Simulation summary

Task: estimate the scalar-relativistic LDA result for an isolated pair of neutral Nb and Bi atoms (lowest electronic state found, relative to the separate atoms) (remark: not checked against measurements).
Answer: E_int at R = 0.9 Å 464.4 eV and E_int at R = 1 Å 295.4 eV

Q: What does scalar-relativistic r2SCAN give for an isolated pair of neutral Si and Fe atoms (lowest electronic state found, relative to the separate atoms) (remark: not checked against measurements)?
A: The E_int at R = 1.8 Å is -1.563 eV and the E_int at R = 2 Å is -2.562 eV.

Q: What does scalar-relativistic CCSD(T) give for the isolated neutral C–Al diatomic system (lowest electronic state found, relative to the separated-atom limit) (remark: not checked against measurements)?
A: The E_int at R = 0.07 Å is 10151.3 eV, the E_int at R = 0.1 Å is 6035.0 eV, the E_int at R = 0.125 Å is 4238.4 eV, the E_int at R = 0.15 Å is 3128.6 eV, the E_int at R = 0.2 Å is 1899.8 eV and the E_int at R = 0.25 Å is 1260.6 eV.

Task: estimate the scalar-relativistic Hartree-Fock result for the isolated neutral Mn–Se diatomic system (lowest electronic state found, relative to the separated-atom limit) (remark: not checked against measurements).
Answer: E_int at R = 0.6 Å 775.6 eV, E_int at R = 0.7 Å 469.4 eV, E_int at R = 0.8 Å 290.3 eV, E_int at R = 0.9 Å 180.9 eV, E_int at R = 1 Å 114.4 eV and E_int at R = 1.1 Å 73.40 eV

Q: What does scalar-relativistic LDA give for the isolated neutral Cd–Re diatomic system (lowest electronic state found, relative to the separated-atom limit) (remark: not checked against measurements; lacks spin-orbit coupling, which matters here)?
A: The E_int at R = 1.1 Å is 167.7 eV, the E_int at R = 1.2 Å is 108.4 eV, the E_int at R = 1.3 Å is 71.05 eV, the E_int at R = 1.4 Å is 47.16 eV, the E_int at R = 1.5 Å is 31.66 eV and the E_int at R = 1.6 Å is 21.04 eV.

Q: What does scalar-relativistic r2SCAN give for the isolated neutral Ne–Pb diatomic system (lowest electronic state found, relative to the separated-atom limit) (remark: not checked against measurements; lacks spin-orbit coupling, which matters here)?
A: The E_int at R = 2.6 Å is 0.050 eV and the E_int at R = 2.8 Å is -0.010 eV.

Task: estimate the scalar-relativistic ωB97M-V result for the isolated neutral B–O diatomic system (lowest electronic state found, relative to the separated-atom limit) (remark: not checked against measurements).
Answer: E_int at R = 0.25 Å 628.9 eV, E_int at R = 0.3 Å 422.4 eV, E_int at R = 0.35 Å 299.1 eV, E_int at R = 0.4 Å 221.6 eV, E_int at R = 0.45 Å 168.6 eV and E_int at R = 0.5 Å 127.0 eV

Task: estimate the scalar-relativistic r2SCAN result for the isolated neutral Ni–Tl diatomic system (lowest electronic state found, relative to the separated-atom limit) (remark: not checked against measurements; lacks spin-orbit coupling, which matters here).
Answer: E_int at R = 1 Å 185.4 eV, E_int at R = 1.1 Å 118.5 eV, E_int at R = 1.2 Å 75.77 eV, E_int at R = 1.3 Å 48.10 eV, E_int at R = 1.4 Å 30.35 eV and E_int at R = 1.5 Å 18.61 eV